Computed values

Task: estimate the PBEsol result for the CuMnBiSe₃ (010) surface in P2₁/m, No. 11 (3.9 Å film) (remark: not the ground state).
Answer: surface energy 0.3 J/m2

Task: estimate the PET-MAD-S 1.6 (machine-learned potential) result for the cubic Cs₂NaAlF₆ (110) surface (9.1 Å film).
Answer: surface energy 0.5 J/m2

Q: What does LDA give for the Hf₄NiAl (101) surface in P4/mcc, No. 124 (4.1 Å film) (remark: doubtful: it includes the strain energy of another functional's geometry)?
A: The surface energy is 2.3 J/m2.

Task: estimate the PBEsol result for the CoTi₂S₄ (001) surface in C2/m, No. 12 (5.1 Å film).
Answer: surface energy 1.6 J/m2